Simulation summary

In5AlAs4N2 (Pmm2) by SevenNet-l3i5 (machine-learned potential) → V/N 22 Å³/atom
CuAlTi2O6 (R3), -1% uniaxial strain along [1-100] by MACE-MPA-0+D3(BJ) (machine-learned potential) → V/N 10 Å³/atom